Calculated properties

1. BiTaO4 (Pnna), temperature: 300, mass of: Bi, mass: 138.9: Boltzmann equation in r2SCAN, with Bi's mass set to 138.9 mean lattice thermal conductivity at 300 K by the Boltzmann equation in r2SCAN, with one element's mass changed 3.47 W/(m K), lattice thermal conductivity in its best direction at 300 K by the Boltzmann equation in r2SCAN, with one element's mass changed 4.10 W/(m K), lattice thermal conductivity in its worst direction at 300 K by the Boltzmann equation in r2SCAN, with one element's mass changed 3.00 W/(m K), ratio of the best direction's lattice thermal conductivity to the worst's at 300 K by the Boltzmann equation in r2SCAN, with one element's mass changed 1.37, mean lattice thermal conductivity with one isotope of each element at 300 K by the Boltzmann equation in r2SCAN, with one element's mass changed 3.48 W/(m K), mean width of the phonons, as a share of their frequency, at 300 K by the Boltzmann equation in r2SCAN, with one element's mass changed 2.8 %
2. orthorhombic Cs2HfSe3 (Cmcm): r2SCAN+rVV10 net moment 0.00 μB/atom
3. 2H-LiNbS2, temperature: 300, bands: hse06, carriers: holes, doping: 19: AMSET (r2SCAN's bands fitted to HSE06's, with spin-orbit coupling) mobility of holes at 300 K by AMSET 299 cm²/(V s), mobility of holes at 300 K by AMSET along the second-best axis 312 cm²/(V s), share of polar phonons in the pure crystal's scattering of holes at 300 K 93 %, rate at which polar phonons scatter holes in the pure crystal at 300 K 10.3 per ps, mobility with 10¹⁹ holes per cm³ at 300 K by AMSET 142 cm²/(V s), conductivity with 10¹⁹ holes per cm³ at 300 K by AMSET 228 S/cm
4. monoclinic K2BeSiS4 (C2): r2SCAN meta-GGA volume 24.4 Å³/atom
5. trigonal Lu2CdO2Br4 (P-3m1): r2SCAN meta-GGA net moment 0.00 μB/atom
6. hexagonal SrRh6As4 (P-6m2): PBEsol with the coupling to phonons Sommerfeld coefficient γ 17.19 mJ/(mol K²)
7. rhombohedral Na5Li3Nb8O24 (R3): r2SCAN meta-GGA net moment 0.00 μB/atom
8. BaB2O3F2 (P321): r2SCAN meta-GGA net moment 0.00 μB/atom
9. tetragonal VReO6 (I4): r2SCAN meta-GGA density 5.41 g/cm³, energy above competing phases 36 meV/atom, cohesive energy 5.63 eV/atom
10. KPbF3 (R3c): r2SCAN meta-GGA (remark: without LO-TO splitting) top optical phonon 382 cm-1
11. trigonal CaScNb2N4 (P-3m1): DFT (PBEsol) resistivity at 300 K of a square wire 8 nm wide 56.7 μΩ cm
12. orthorhombic HfSiTe4 (Cmc21): HSE06+D3 calculated least direct gap 0.67 eV, density 7.48 g/cm³, energy above competing phases -16 meV/atom